B₄N₁₂NaSr₁₁ (P4/mmm) was studied in DFT-r2SCAN, where its bulk elastic modulus equals 70 GPa. Within DFT-HSE06, AuCl₃₆Na₁₈V₅ (P2/m) is found to have a calculated bandgap energy of 2.16 eV. Within DFT-r2SCAN, BCs₃S₃ (P2₁/c) is found to have an E_f of -1.25 eV per atom. BClS (P3m1) was studied in optB86b-vdW, where its theoretical density equals 2.59 g/cm^3 and its decomposition energy ΔE_d (compound minus competing phases) equals 28 meV atom⁻¹. Cd₂₃PtSe₂₄ (P-1) was studied in DFT-HSE06, where its atomic volume equals 24.7 Å³ per atom. Within DFT-r2SCAN, Al₂Ni₃Sc (P-3m1) is found to have a theoretical density of 5.87 g/cm^3, a decomposition energy ΔE_d (compound minus competing phases) of 25 meV atom⁻¹, a cohesive energy (E_coh) of 4.81 eV per atom and a density of states at the Fermi level of 0.50 per eV per atom. Within DFT-r2SCAN, Pd₉Si₂Zn₉ (P2/m) is found to have an atomic volume of 14.2 Å³ per atom. Within r2SCAN+rVV10, BaH₃LaO (P4/nmm) is found to have a theoretical density of 4.56 g/cm^3, a decomposition energy ΔE_d (compound minus competing phases) of 57 meV atom⁻¹ and a cohesive energy (E_coh) of 4.22 eV per atom.